InAlP₂ (P4̄m2) by PBEsol → ε(0) 12.1
Ga₂AlNP₂ (I4̄m2), -3.6% biaxial strain in the (001) plane, other dimensions held by PBEsol → total energy per atom referenced to zero strain 36.85 meV/atom, ⟨σ_∥⟩ (tension positive) -10.10 GPa
Cu2CdGeSe2Te2 (Fmm2) by r²SCAN → cell length a 8.446 angstrom, b lattice parameter 8.490 angstrom, cell length c 11.52 angstrom, ρ 5.833 g/cm3, average nearest-neighbor distance 2.499 angstrom
InO (I4/mmm) by HSE06 → computed direct band gap 1.628 eV
CaRu₃SnGe (P6̄m2) by PBEsol → ρ 8.162 g/cm3, average nearest-neighbor distance 2.657 angstrom, cell length a 5.617 angstrom, cell length c 3.980 angstrom, average Ru-site bond length (8 nearest neighbors) 2.688 angstrom
LaYHgZn (F4̄3m) by mBEEF → N(E) within ~0.2 eV of E_F 1.029 states/eV per atom, mean carrier speed at the Fermi energy 2.757 10⁵ m/s
NiGaO₃ (P6₃/mmc), +1% biaxial strain in the (11-20) plane by PBEsol → magnetic moment 0.20 μ_B/atom
In₂Ga₃As₄Sb (R3m), +1% biaxial strain in the (0001) plane by SG4 → total energy per atom referenced to zero strain 1.797 meV/atom, ⟨σ_∥⟩ (tension positive) 1.154 GPa